Calculated properties

AlGeTe3 in P-31m / r2SCAN+D3(BJ) (remark: doubtful) / me*: 0.29 m_0
MnFe7 in Im-3m / HSE06 (remark: doubtful) / formation energy: 0.05 eV atom⁻¹